Calculated properties

formula & space group & case & method & remark & E$_b$(solute–vacancy), with E$_b$ > 0 for attraction [eV] \\
\hline
TaB2 & P6/mmm & Au migration by the vacancy mechanism, on Ta's site, paired with a vacancy of Ta & PBEsol on r²SCAN geometries & not checked against measurements & 0.97 \\
ScAl intermetallic & Pm-3m & Pt diffusion via vacancies, replacing aluminum, with an aluminum-site vacancy as its partner & optB86b-vdW on r²SCAN geometries & not checked against measurements & 0.34 \\
ZrB$_2$ (zirconium diboride) & P6/mmm & Li diffusion via vacancies, replacing zirconium, with a zirconium-site vacancy as its partner & RPBE on r²SCAN geometries & not checked against measurements; may not be converged with the cell's size; a lower, disordered structure isn't counted & -0.45 \\